r²SCAN gives the (112) surface of NiPtO3 [P21/c] a γ_surf of 1.67 J m-2.